Calculated properties

Formula & System & Theory & Remark & Interlayer spacing between the last cation layer of the film and the first electrode layer [Å] & Buckling of the first electrode layer [Å] & QTAIM charge per unit area on the closer half of the electrode [e/nm²] & ⟨q$_{Bader}$⟩ of the film's outermost N atoms [e] & Largest outward offset of the film's N from its terminal cation layer [Å] \\
\hline
(0001)-oriented wurtzite Al$_{0.67}$Sc$_{0.33}$N between short-circuited titanium-terminated TiN(111) electrodes & 8 cation planes thick, ordered alloy with zigzag chains of the rarer cation, rock-salt TiN strained to fit the film, abrupt single-domain model, with 1/3 H added for each outermost cation at its top interface, polarized away from the top interface, at the interface that the polarization points toward & r2SCAN+rVV10 & not checked against measurements; the electrode is strained by up to 5.6% & 2.61 & 0.21 & -0.05 & -2.23 & -0.52 \\